Calculated properties

Compound; Method; Energy of the hcp hollow relative to the fcc hollow [eV]
single W adatom on Pt(111) with both in-plane lattice constants reduced by 1.5%; r2SCAN+rVV10; 0.157